amorphous InGaZnO4 of low density (5.24 g/cm³), Ga atom (bonded to 4 O; 3.09 Å from the defect) at interstitial H (charge -1; as H on metal; nearest metals Ga at 1.5 Å, Ga at 2.8 Å, Zn at 3.0 Å, Ga at 3.1 Å and Zn at 3.7 Å) | LAK on r²SCAN geometries (remark: such values missed their lab check; a learned potential made the glass; usually not the lowest form at this charge) | nuclear quadrupole coupling constant C_Q of ⁷¹Ga -14.0 MHz